| Crystal | Space group | System | Functional | Remark | Result |
|---|---|---|---|---|---|
| (100)-oriented orthorhombic Hf0.5Zr0.5O2 on amorphous Al2O3 | - | Hf atom (bonded to 6 O at 2.07 to 2.32 Å; 2.1 Å from the defect's centre; 1.1 Å into the orthorhombic Hf0.5Zr0.5O2 from the interface) at an O vacancy (charge 0; at the interface) in a stack | HSE06 | one small model of the interface; the alloy is an ordered stand-in | IAO-derived net atomic charge q(Hf) in the ground state 1.35 e |
| GaN (gallium nitride) | - | F–Zn defect pair (F_N–Zn_Ga), charge 0, spin 1/2, about C1 symmetry, nucleus: Ga with 4 N at 1.94 to 1.95 Å, 3.15 Å from the atom with the most spin | r2SCAN on HSE06 geometries | this charge is never the stable one | e²qQ/h for ⁶⁹Ga 2.36 MHz; Voronoi spin population of the atom 0.010 electrons |
| an O vacancy with added F near the interface of amorphous La2O3 on amorphous SiO2 | - | 0.3 Å into the amorphous SiO2 from interface 1 | HISS | one site in one model; includes a wider rearrangement of the stack; its depth differs with its charge; not checked against measurements | E_bind of F (isolated-atom reference, positive = stable against loss of the atom), EF at the amorphous La2O3 CBM 6.67 eV |
| BaZrO3 | Pm-3m | cubic perovskite structure, in tension along [111], other stresses relaxed | r2SCAN | past the first instability in r2SCAN | lateral strain normal to both the tensile axis and [1-10] at 7.5% elongation -1.9 %; lateral strain normal to both the tensile axis and [1-10] at 10% elongation -2.4 %; lateral strain normal to both the tensile axis and [1-10] at 12.5% elongation -2.9 %; lateral strain normal to both the tensile axis and [1-10] at 15% elongation -3.4 %; lateral strain normal to both the tensile axis and [1-10] at 17.5% elongation -3.9 %; lateral strain normal to both the tensile axis and [1-10] at 20% elongation -4.3 % |
| β-Si3N4(0001) with 6.0 NH2 and 6.0 NH per nm² | - | band of the rock of NH2 bonded to Si (one mode per cell) at the reacting site after the step N-H* + SiH3(NiPr2) → N-SiH3* + HNiPr2, 1.5 nm² cell | r2SCAN+rVV10 | such values missed their lab check in r2SCAN+rVV10; the product may have lower forms | harmonic band position after H → D exchange 716 cm-1 |
| amorphous Ga-Zn-O with Ga:Zn = 1:5 | - | Zn atom (bonded to 4 O; 3.26 Å from the defect) at interstitial H (charge +1; as a hydroxyl; nearest metals Zn at 2.5 Å, Zn at 2.5 Å, Ga at 2.7 Å, Zn at 2.9 Å and Zn at 3.3 Å) | r2SCAN | such values missed their lab check; a learned potential made the glass | ⁶⁷Zn NQCC (C_Q) 13.6 MHz; electric field gradient asymmetry parameter 0.69 |
| WC (tungsten carbide) | No. 187 | O_i diffusion, direction of maximum diffusivity, only weakly anisotropic, in 1 bar H2O + 1 bar H2, extrapolated from the dilute limit ignoring compound formation | RPBE + harmonic transition-state theory on rescaled r2SCAN geometries and vibrations | not checked against measurements; a lower path may have been missed | log10 P (permeability in atoms/m/s, T = 100 °C) -80.0; log10 P (permeability in atoms/m/s, T = 400 °C) -35.1; log10 P (permeability in atoms/m/s, T = 800 °C) -14.2 |
| single Cs atom on freestanding InSe monolayer with one Se vacancy in the top Se layer | - | landing site when arriving from above | r2SCAN+rVV10 | - | Cs Bader charge 0.88 e; Hirshfeld atomic spin moment, Cs 0.02 Bohr magnetons; total magnetic moment 1 Bohr magnetons; minimum Cs–Se separation 3.64 angstrom; minimum Cs–In separation 4.02 angstrom |
| HfO2 on SiO2/Si(110) | - | O atom (bonded to 1 H at 0.97 Å and 3 Hf at 2.19 to 2.37 Å; bonded to the added H; 1.1 Å into the amorphous HfO2 from the SiO2/HfO2 interface nearest the channel's lower face) at interstitial H (charge +1; 1.2 Å into the amorphous HfO2 from the SiO2/HfO2 interface nearest the channel's lower face) in a stack | HSE06 ΔSCF | atoms' shifts narrowly missed their lab check; one small model of the interface; includes this model's interface dipole | O 1s core-level shift (CLS) referenced to the mean binding energy within the a-SiO2 on the channel's upper side in the absence of the defect 1.10 eV |
| baddeleyite (zirconia) | - | O-site Se, O site with Zr coordination number 3 and average bond distance 2.09 Å, supercell moment 0 μB for charge +2, 1 μB for charge +1, metastable atomic arrangement for charge +2 | DD-r2SCAN + one-dimensional multiphonon theory with HSE06 coupling | it has rearranged away from the named sites; one charge is never the lowest (negative U); the host also self-traps holes; depends on where the coupling is taken; such values missed their lab check badly, and real capture can be far faster | direct multiphonon-emission cross section for valence-band hole capture at 300 K, q = +1 2.7e-19 cm² |
| the transition state of the gas-phase silylation InF3 + Si2Cl6 → In(SiCl3)F2 + SiCl3F | - | singlet path | ωB97X-D3(BJ) | - | In-F distance (breaking bond) 2.23 angstrom; Mayer bond order of the breaking In–F bond 0.23; silicon–silicon separation in the breaking bond 2.72 angstrom; Mayer BO (Si-Si, breaking) 0.56; incipient In–Si bond distance 3.71 angstrom; In–Si Mayer bond order (forming bond) 0.00 |
| Si–Sn bond oxidation in SiH2(OH)-SnH3 (SiGeSn cluster model) by aqueous H2O2 | - | explicit solvation by 3 extra H2O, etchant conc. 1 M, nonconcerted oxidation, alternate mechanism to the lowest found | LC-ωPBE-D3(BJ)/SMD//B3LYP-D4 | this method missed its lab check | activation free energy at 25 °C (largest rise from the reactants or any earlier minimum) 110.3 kJ mol⁻¹ |
| the reaction Hf(MeCp)(NH3)* → Hf(MeCp)(NH2)* + H* on Hf/N-terminated HfN(100) | - | - | harmonic transition-state theory on rev-vdW-DF2 | this method missed its lab check on barriers; the barrier may be too low, as DFT didn't follow the whole path | log10 of the forward rate constant in s⁻¹ at 200 °C 10.9; log10 of the forward rate constant in s⁻¹ at 300 °C 11.1; log10 of the forward rate constant in s⁻¹ at 400 °C 11.2; log10 kb (s⁻¹ per site, unit coverages) at 300 °C -6.1 |
| bare (0001)-oriented Ru | - | band of the antisymmetric deformation of CH3 bonded to C (4 modes per cell) at the reacting site before the step ZnEt* → Zn* + Et* (earlier: ZnEt2 dissociates at its bond to Et), 1.0 nm² per periodic cell | r2SCAN+rVV10 | such values missed their lab check in r2SCAN+rVV10 | harmonic wave number of the lowest-energy mode in the band 1461 cm-1; max. harmonic freq. in the band 1483 cm-1 |
| Al/W co-substituted Pca2₁ HfO2 (Al on 12.5% of cation sites, W on 6.25% of cation sites) | - | no applied stress, random alloy modelled by one Hf26Al4W2O64 SQS, single-domain, axis convention: 1 the longest axis, 3 parallel to P on the fluorite-referenced branch | LDA | not checked against measurements | piezoelectric coefficient e33 -1.93 C m⁻²; piezoelectric coefficient e31 -2.56 C m⁻²; piezoelectric coefficient e32 -1.85 C m⁻²; piezoelectric coefficient e15 -0.46 C m⁻²; piezoelectric coefficient e24 0.58 C m⁻² |
| GaSb (gallium antimonide) | - | gallium–antimony divacancy (V_Ga–V_Sb), charge -2, atom: Sb with 3 Ga at 2.64 Å, 2.3 Å from the defect | r2SCAN ΔSCF | such values missed their lab check, which had only other elements; one k-point can split like atoms by about 0.3 eV | Sb 3d core-level shift (CLS) referenced to the ideal bulk crystal -0.97 eV; initial-state contribution to the Sb 3d core-level shift relative to the perfect crystal -0.94 eV; final-state contribution to the Sb 3d core-level shift relative to the perfect crystal -0.03 eV |
| Mo3Si (trimolybdenum silicide) | No. 223 | vacancy-assisted Ni migration, substitutional on the Mo site, paired with a Mo vacancy, chemical potentials limited by the elemental phases or spontaneous vacancy formation, competing compounds neglected | r2SCAN | this method missed its lab check; an upper bound; diffusion in real samples may be far faster | Mo-rich activation energy for diffusion via equilibrium vacancies 3.94 eV; Si-rich activation energy for diffusion via equilibrium vacancies 3.50 eV |
| Ge (germanium) | - | substitutional Nb, 1E20 defects/cm3 of charge +1, Nb shifted off its lattice site (interstitial-like, adjacent vacancy), phonon scattering by carriers not included | HSE06 (partly with r2SCAN force constants) + T-matrix and Boltzmann transport | the same calculation in r2SCAN missed its lab check on dopants that give free carriers; rough, as its electronic state depends on the k-points; the force constants are rough | lattice thermal conductivity κL at 200 K 45.4 W/m-K; lattice thermal conductivity κL at 400 K 26.0 W/m-K; lattice thermal conductivity κL at 600 K 18.8 W/m-K |
| ScAl7N8 | Cm | interstitial Ta, an ordered alloy | DD-RSH-CAM | - | shortest Ta–N bond length, q = 0 2.05 angstrom |
| Co | Fm-3m | Br trapped at a vacancy, ferromagnetic | PBEsol on rescaled RPBE geometries | not checked against measurements; the small cell strains the interstitial, raising its energy | log₁₀(N_vac/N_host) for a trapped Br fraction of 0.5 at T = 100 °C -72.7; log₁₀(N_vac/N_host) for a trapped Br fraction of 0.5 at T = 400 °C -40.3; log₁₀(N_vac/N_host) for a trapped Br fraction of 0.5 at T = 800 °C -25.1 |
| Ti2N (dititanium nitride) | No. 136 | vacancy-assisted vanadium migration, substituting for Ti, as a complex with a vacant Ti site | RPBE on r2SCAN geometries | not checked against measurements; activation energies built on it missed their lab check | 3D migration barrier 2.67 eV; highest saddle-point energy for solute jumps, relative to the most stable solute–vacancy pair 2.67 eV |
| HfO2 (hafnium oxide) | No. 29 | Mg–Si defect pair (Mg_Hf–Si_Hf), charge -3, spin 1/2, about C1 symmetry, nucleus: Si with 3 O at 1.67 to 1.70 Å, part of the defect and with the most spin | r2SCAN on HSE06 geometries | the electron may be partly the host's own | Voronoi spin population of the atom 0.607 electrons |
| amorphous 5:1:6 indium-gallium-zinc oxide | - | Zn atom (bonded to 4 O; 3.37 Å from the defect) at an O vacancy holding one H (charge +1; as H on metal; the missing O was bonded to 3 In and 1 Ga; nearest metals Ga at 1.7 Å, In at 2.4 Å, In at 2.4 Å, In at 2.8 Å and Zn at 3.5 Å) | LAK on r2SCAN geometries | such values missed their lab check; a learned potential made the glass | ⁶⁷Zn NQCC (C_Q) 18.6 MHz |
| amorphous 5:1:3 indium-gallium-zinc oxide | - | In atom (bonded to 5 O; 3.93 Å from the defect) at an O vacancy (charge +2; the missing O was bonded to 2 In and 2 Zn; nearest metals Zn at 1.8 Å, Zn at 2.0 Å, In at 2.4 Å, In at 2.4 Å and Ga at 3.1 Å) | r2SCAN | such values missed their lab check, which had only other elements; a learned potential made the glass; includes a lasting rearrangement of the glass | ¹¹⁵In C_Q 185 MHz; electric field gradient asymmetry parameter 0.39 |